Simulation summary

Calculations on BeZnSeTe (space group I-4m2) with HSE06 hybrid DFT yield an electron effective mass m* of 0.20 m₀.

With PBEsol+U, we obtain for TiVO₄ (space group Pmc2₁) (+1.5% (001) biaxial strain) a largest atomic spin magnetic moment of 1.079 μB.

With mTASK, we obtain for Mg₈SnSi₃O₁₆ (space group Pm) an electron effective mass m* of 0.86 m₀.

Calculations on CdRhF₆ (space group P-31c) with MACE-MPA-0 (machine-learned potential) yield a cell volume per atom of 14.8 A^3/atom.

With HSE06+D3, we obtain for C₄F₆ (space group R-3m) (+3% (0001) biaxial strain) a ρ_calc of 1.824 g/cc, a mean NN distance of 1.312 Å, a shortest F nearest-neighbour distance of 1.342 Å, a longest center-to-vertex distance in the F coordination polyhedron of 1.342 Å and an ε⊥ (normal to the (0001) plane) of -0.086 %.

With DFT-LDA, we obtain for Pd7AlGe2 (space group I4/mmm) a DOS within ~0.2 eV of EF of 0.298 states/eV per atom.

Calculations on beta-bismuth niobate (+1% (010) biaxial strain) with DFT (PBEsol) yield a hole effective mass mh* harmonically averaged over directions of 1.385 m₀, an E(ε) − E(0) of 1.376 meV per atom and an average of the two in-plane principal stresses (tension taken as positive) of 1.776 GPa.

Calculations on Pd₂AgCu₃ (space group I4/mmm) (I4/mmm configuration, 56% heteroatomic pairs) with r2SCAN+SOC (remark: doubtful: it includes the strain energy of another functional's geometry) yield a ΔE relative to the P4/mmm configuration of -6.321 meV per atom.

Calculations on SrCaMg₄O₆ (space group C2/m) with HSE06 hybrid DFT yield a cell volume per atom of 11.8 A^3/atom.

With TPSS, we obtain for anatase-type stannic oxide a theoretical band gap of 1.92 eV. Experimentally, SnO2 (P42/mnm) has a band gap of 3.7 eV (n-type).

With HLE17, we obtain for Mg₄Nb₂O₉ (space group P3) a theoretical band gap of 2.46 eV.

With DD-r2SCANH, we obtain for C₈H₆BrN₃O₂ (space group P-1) (-2.4% (001) biaxial strain) a theoretical band gap of 5.34 eV.

With PET-OMAD-S+D3(BJ) (machine-learned potential), we obtain for InGa₂Se₃ (space group C2/m) a Hill shear modulus of 20.22 GPa, an E_Hill of 50.72 GPa and a Poisson's ratio (Hill) of 0.254.

With BEEF-vdW, we obtain for Pt₄RhCu₅ (space group C2/m) a DOS within ~0.2 eV of EF of 0.878 states/eV per atom.

Calculations on Al₅N₃PAs (space group Imm2) with PET-MAD-S 1.6 (machine-learned potential) yield a ΔHf of -0.97 eV per atom.

Calculations on Pd₉InSn₂ (space group P4/mmm) with PET-OMat-S (machine-learned potential) yield a Hill shear modulus of 49.23 GPa, an E_Hill of 132.5 GPa, an elastic stiffness c11 of 184.1 GPa, an elastic stiffness c12 of 122.5 GPa, an elastic stiffness c13 of 122.5 GPa and an elastic stiffness c33 of 182.6 GPa.

With r2SCAN+rVV10, we obtain for Sr5Ga5Pb (space group P-6m2) a DOS within ~0.4 eV of EF of 0.340 states/eV per atom.

Calculations on ZrFeNi₆ (space group P4/mmm) with HISS (remark: doubtful) yield a cell volume per atom of 12.3 A^3/atom.

Calculations on Ti₆NbAl₅ (space group P2/m) with r2SCAN-L yield a theoretical band gap of 0.00 eV.

Calculations on Sr₄AuIn₃ (space group Pmm2) with SevenNet-0 (machine-learned potential) yield a ΔHf of -0.54 eV per atom.

Calculations on rhombohedral Ba₂BiSbO₆ (+1% (0001) biaxial strain) with QSGW yield a theoretical Eg^dir of 4.918 eV and a median ħω of optical transitions of 9.671 eV.

Calculations on MoTi₃NiSi₇ (space group Pmm2) with DFT (PBEsol) yield a cell volume per atom of 14.8 A^3/atom.

Calculations on LuVF₆ (space group Fm-3m) with r2SCAN meta-GGA yield a spin polarisation near the Fermi level of 100 % and a largest atomic spin magnetic moment of 1.882 μB.

Calculations on NiPd₃Au₂Sn₈ (space group Pm) with HSE06 hybrid DFT yield a DOS within ~0.4 eV of EF of 0.306 states/eV per atom.